r2SCAN gives LiBiF4 (space group I41/a) a per-axis u_rms of Li at T = 0 K of 8.2 pm, a per-axis u_rms of Li at room temperature of 11.8 pm, a per-axis u_rms of F at T = 0 K of 6.8 pm, a per-axis u_rms of F at room temperature of 12.6 pm, a per-axis u_rms of Bi at T = 0 K of 3.2 pm and a per-axis u_rms of Bi at room temperature of 8.9 pm. r2SCAN gives SrB2Se6 (space group Cmc21) a per-axis u_rms of B at T = 0 K of 6.1 pm, a per-axis u_rms of B at room temperature of 12.7 pm, a per-axis u_rms of Se at T = 0 K of 4.7 pm, a per-axis u_rms of Se at room temperature of 13.5 pm, a per-axis u_rms of Sr at T = 0 K of 5.3 pm and a per-axis u_rms of Sr at room temperature of 16.0 pm. r2SCAN predicts that AlGaO3 (space group R32) has a per-axis u_rms of O at T = 0 K of 4.8 pm, a per-axis u_rms of O at room temperature of 6.0 pm, a per-axis u_rms of Al at T = 0 K of 4.2 pm, a per-axis u_rms of Al at room temperature of 5.6 pm, a per-axis u_rms of Ga at T = 0 K of 3.4 pm and a per-axis u_rms of Ga at room temperature of 5.6 pm. r2SCAN predicts that calcite-type aluminum orthoborate has a per-axis u_rms of B at T = 0 K of 4.8 pm, a per-axis u_rms of B at room temperature of 5.8 pm, a per-axis u_rms of O at T = 0 K of 4.7 pm, a per-axis u_rms of O at room temperature of 5.8 pm, a per-axis u_rms of Al at T = 0 K of 4.2 pm and a per-axis u_rms of Al at room temperature of 5.4 pm. r2SCAN gives bütschliite C2CaK2O6 a per-axis u_rms of C at T = 0 K of 5.4 pm, a per-axis u_rms of C at room temperature of 9.6 pm, a per-axis u_rms of O at T = 0 K of 6.9 pm, a per-axis u_rms of O at room temperature of 12.7 pm, a per-axis u_rms of K at T = 0 K of 6.1 pm and a per-axis u_rms of K at room temperature of 12.8 pm. r2SCAN gives ordered AlSb0.75As0.25 (space group P-43m) a per-axis u_rms of Al at T = 0 K of 5.3 pm, a per-axis u_rms of Al at room temperature of 10.0 pm, a per-axis u_rms of As at T = 0 K of 4.3 pm, a per-axis u_rms of As at room temperature of 9.2 pm, a per-axis u_rms of Sb at T = 0 K of 3.9 pm and a per-axis u_rms of Sb at room temperature of 9.4 pm. r2SCAN gives spinel zinc gallate a per-axis u_rms of O at T = 0 K of 5.0 pm, a per-axis u_rms of O at room temperature of 6.6 pm, a per-axis u_rms of Zn at T = 0 K of 3.9 pm, a per-axis u_rms of Zn at room temperature of 6.8 pm, a per-axis u_rms of Ga at T = 0 K of 3.5 pm and a per-axis u_rms of Ga at room temperature of 6.0 pm. r2SCAN predicts that N2O3Ti3 (space group Cmcm) has a per-axis u_rms of N at T = 0 K of 5.0 pm, a per-axis u_rms of N at room temperature of 6.4 pm, a per-axis u_rms of O at T = 0 K of 5.7 pm, a per-axis u_rms of O at room temperature of 8.0 pm, a per-axis u_rms of Ti at T = 0 K of 3.9 pm and a per-axis u_rms of Ti at room temperature of 6.1 pm. r2SCAN gives ordered InAs0.25P0.75 (space group P-43m) a per-axis u_rms of P at T = 0 K of 4.9 pm, a per-axis u_rms of P at room temperature of 9.2 pm, a per-axis u_rms of As at T = 0 K of 4.1 pm, a per-axis u_rms of As at room temperature of 9.3 pm, a per-axis u_rms of In at T = 0 K of 4.0 pm and a per-axis u_rms of In at room temperature of 9.8 pm. r2SCAN gives orthorhombic cadmium diphosphide a per-axis u_rms of P at T = 0 K of 4.9 pm, a per-axis u_rms of P at room temperature of 9.2 pm, a per-axis u_rms of Cd at T = 0 K of 4.3 pm and a per-axis u_rms of Cd at room temperature of 10.9 pm. r2SCAN predicts that CdZn3Se4 (space group P-43m) has a per-axis u_rms of Zn at T = 0 K of 5.0 pm, a per-axis u_rms of Zn at room temperature of 11.8 pm, a per-axis u_rms of Se at T = 0 K of 4.3 pm, a per-axis u_rms of Se at room temperature of 10.1 pm, a per-axis u_rms of Cd at T = 0 K of 4.5 pm and a per-axis u_rms of Cd at room temperature of 12.3 pm. r2SCAN predicts that LaYV2O8 (space group I-4m2) has a per-axis u_rms of La at T = 0 K of 3.2 pm and a per-axis u_rms of La at room temperature of 7.1 pm. r2SCAN predicts that yttrium oxyfluoride (space group P2_1/c) has a per-axis u_rms of O at T = 0 K of 5.3 pm, a per-axis u_rms of O at room temperature of 7.7 pm, a per-axis u_rms of F at T = 0 K of 6.7 pm, a per-axis u_rms of F at room temperature of 12.0 pm, a per-axis u_rms of Y at T = 0 K of 3.4 pm and a per-axis u_rms of Y at room temperature of 6.6 pm. r2SCAN predicts that Mg2P4SiSn (space group I-4) has a per-axis u_rms of Sn at T = 0 K of 3.8 pm and a per-axis u_rms of Sn at room temperature of 9.0 pm. r2SCAN gives OSiSr3 (space group Pnma) a per-axis u_rms of O at T = 0 K of 6.1 pm, a per-axis u_rms of O at room temperature of 9.1 pm, a per-axis u_rms of Si at T = 0 K of 6.0 pm, a per-axis u_rms of Si at room temperature of 10.9 pm, a per-axis u_rms of Sr at T = 0 K of 4.6 pm and a per-axis u_rms of Sr at room temperature of 11.1 pm. r2SCAN predicts that ScGa3N4 (space group Cm) has a per-axis u_rms of N at T = 0 K of 5.1 pm, a per-axis u_rms of N at room temperature of 6.9 pm, a per-axis u_rms of Sc at T = 0 K of 4.0 pm, a per-axis u_rms of Sc at room temperature of 6.7 pm, a per-axis u_rms of Ga at T = 0 K of 3.6 pm and a per-axis u_rms of Ga at room temperature of 6.4 pm. r2SCAN predicts that 2H-YCuO2 (space group P63/mmc) has a per-axis u_rms of O at T = 0 K of 5.5 pm, a per-axis u_rms of O at room temperature of 8.6 pm, a per-axis u_rms of Cu at T = 0 K of 5.1 pm, a per-axis u_rms of Cu at room temperature of 11.6 pm, a per-axis u_rms of Y at T = 0 K of 3.8 pm and a per-axis u_rms of Y at room temperature of 8.4 pm. r2SCAN gives InGa3O6 (space group Cm) a per-axis u_rms of O at T = 0 K of 5.5 pm, a per-axis u_rms of O at room temperature of 8.5 pm, a per-axis u_rms of Ga at T = 0 K of 3.9 pm, a per-axis u_rms of Ga at room temperature of 7.8 pm, a per-axis u_rms of In at T = 0 K of 3.3 pm and a per-axis u_rms of In at room temperature of 6.8 pm. r2SCAN predicts that Cu3NbS2Se2 (space group Cmm2) has a per-axis u_rms of Nb at T = 0 K of 3.4 pm and a per-axis u_rms of Nb at room temperature of 7.8 pm. r2SCAN gives InO6Y3 (space group R-3) a per-axis u_rms of O at T = 0 K of 5.5 pm, a per-axis u_rms of O at room temperature of 7.9 pm, a per-axis u_rms of Y at T = 0 K of 3.4 pm, a per-axis u_rms of Y at room temperature of 6.6 pm, a per-axis u_rms of In at T = 0 K of 3.2 pm and a per-axis u_rms of In at room temperature of 6.5 pm. r2SCAN predicts that silver zinc tin sulfide (space group I-4) has a per-axis u_rms of S at T = 0 K of 5.4 pm, a per-axis u_rms of S at room temperature of 12.2 pm, a per-axis u_rms of Zn at T = 0 K of 5.1 pm, a per-axis u_rms of Zn at room temperature of 12.6 pm, a per-axis u_rms of Ag at T = 0 K of 5.7 pm and a per-axis u_rms of Ag at room temperature of 18.1 pm. r2SCAN gives ordered In0.125Ga0.875As (space group F-43m) a per-axis u_rms of Ga at T = 0 K of 4.3 pm, a per-axis u_rms of Ga at room temperature of 9.3 pm, a per-axis u_rms of As at T = 0 K of 4.0 pm, a per-axis u_rms of As at room temperature of 8.6 pm, a per-axis u_rms of In at T = 0 K of 4.0 pm and a per-axis u_rms of In at room temperature of 9.8 pm. r2SCAN gives BaN8OSi6 (space group Imm2) a per-axis u_rms of N at T = 0 K of 5.1 pm, a per-axis u_rms of N at room temperature of 6.9 pm, a per-axis u_rms of O at T = 0 K of 5.6 pm, a per-axis u_rms of O at room temperature of 7.9 pm, a per-axis u_rms of Si at T = 0 K of 3.8 pm and a per-axis u_rms of Si at room temperature of 5.3 pm. r2SCAN predicts that Nowotny–Juza AsCdLi has a per-axis u_rms of Li at T = 0 K of 9.8 pm, a per-axis u_rms of Li at room temperature of 14.4 pm, a per-axis u_rms of As at T = 0 K of 4.3 pm, a per-axis u_rms of As at room temperature of 9.6 pm, a per-axis u_rms of Cd at T = 0 K of 4.4 pm and a per-axis u_rms of Cd at room temperature of 11.3 pm.